With ωB97X-D3(BJ), we obtain for an intermediate of the gas-phase reaction RuCp2 + Si(OH)3(Si(OH)3) → Ru(Si(OH)3)Cp + Si(OH)3(cyclo[CHCHCHCHCH]) (singlet, whose only reacting bonds are the old Ru-C and the new Ru-Si; second reactant: a molecular model of an oxygen vacancy, which is an Si-Si bond; surface modeled: silica) a Ru-C distance (bond that the reaction breaks) of 2.18 Å, a Ru-C Mayer bond order (bond that the reaction breaks) of 2.31, a Si-Si distance (bond that the reaction breaks) of 2.99 Å, a Si-Si Mayer bond order (bond that the reaction breaks) of 0.12, a Ru-Si distance (bond that the reaction forms) of 2.33 Å and a Ru-Si Mayer bond order (bond that the reaction forms) of 0.87.

Calculations on chemical (antisite) disorder in PtAl (space group P213, No. 198) (long-range order parameter S = 0.75, with 1 fully ordered and 0 fully disordered) with GGA-PBEsol yield a shortest distance from Al to the nearest Al of 2.57 Å, a shortest distance from Al to the nearest Pt of 2.38 Å and a shortest distance from Pt to the nearest Pt of 2.66 Å.